| Formula | Space group | Case | Method | Result |
|---|---|---|---|---|
| ordered W0.5Mo0.5O2 | P-6m2, #187 | neutral molybdenum monovacancy, biaxially strained by +2% in the (0001) plane, cell of 24 atoms | rev-vdW-DF2 | average nearest-neighbor outward relaxation at the defect site 0.123 Å; max. displacement of host atoms 0.164 Å |
| (100) MnFe3PtNi3 surface | Imm2, #44 | 8.9 Å thick layer | r²SCAN | magnetic moment per atom 1.97 μ_B/atom |
| CaScHf2N4 | Imma, #74 | neutral hafnium-on-scandium antisite defect, supercell size: 32 atoms | PBEsol | electronic density of states near the Fermi level (within about 0.4 eV) 0.185 states/eV per atom |
| ReSi11N16 | P1, #1 | - | LDA | highest spin magnetic moment among all atomic sites 0.653 μ_B |